First-principles data

When Al₄RuSi₂Tb₂ in I4/mmm, tetragonal is calculated with r²SCAN (remark: 4f moments left out), the net moment is 0.00 μB/atom.
When the (11-1) surface of MoIn3Al8Sb12 in P1 is calculated with r2SCAN+rVV10, the surface energy is 0.71 J/m2.